Simulation summary

Compound	Space group	Functional	Remark	ΔE$_{mix}$ vs. F-43m SiC and F-43m MoC [meV per atom]
MoSiC$_{2}$	P-4m2	GGA-PBEsol	doubtful: it includes the strain energy of another functional's geometry	324.2